orthorhombic calcium monosilicide (#63), 0.2 at% Si above stoichiometry; r2SCAN + transition-state theory with r2SCAN vibrations (remark: this method missed its lab check on diffusion in compounds; a lower path may exist; uses lower magnetic states in which it wasn't relaxed); E<sub>a</sub> of the net-transport (non-tracer) diffusivity of Ca along b at 300 °C: 0.99 eV; log10 D_Ca (cm²/s) at 100 °C, ∥ b, net transport, not tracer: -18.5; log10 D_Ca (cm²/s) at 300 °C, ∥ b, net transport, not tracer: -13.8; log10 D_Ca (cm²/s) at 400 °C, ∥ b, net transport, not tracer: -12.5; pre-exponential factor of the net-transport (non-tracer) diffusion coefficient of Ca along the b axis: 7e-06 cm²/s; activation volume ΔV* of the net-transport diffusion coefficient of Ca along b (not the tracer coefficient): 1.06 atomic volumes
CaSi2 (R-3m), stoichiometric crystal; PBEsol + transition-state theory with r2SCAN vibrations (remark: the same calculation in r2SCAN missed its lab check on diffusion in compounds; a lower path may exist); E<sub>a</sub> of Ca net-transport diffusivity (not tracer) at 300 °C, ∥ c: 5.35 eV; log₁₀(D<sub>c</sub> / cm² s⁻¹) for net Ca transport at 100 °C (non-tracer): -69.5; log₁₀(D<sub>c</sub> / cm² s⁻¹) for net Ca transport at 300 °C (non-tracer): -44.2; log₁₀(D<sub>c</sub> / cm² s⁻¹) for net Ca transport at 400 °C (non-tracer): -37.2
tetragonal Al<sub>4</sub>Ca (#139), at stoichiometry; PBEsol + transition-state theory with r2SCAN vibrations (remark: the same calculation in r2SCAN missed its lab check on diffusion in compounds; a lower path may exist); E<sub>a</sub> of Ca net-transport diffusivity (not tracer) at 300 °C, ∥ c: 4.32 eV; log₁₀(D<sub>c</sub> / cm² s⁻¹) for net Ca transport at 100 °C (non-tracer): -54.5; log₁₀(D<sub>c</sub> / cm² s⁻¹) for net Ca transport at 300 °C (non-tracer): -34.1; log₁₀(D<sub>c</sub> / cm² s⁻¹) for net Ca transport at 400 °C (non-tracer): -28.5